{"formula": "trigonal Cd₂BiAsS₆", "sg": "P312", "xc": "PET-MAD-S 1.6 (machine-learned potential)", "E − E(P3̄1m order, 67% unlike pairs) [meV per atom]": -8.737}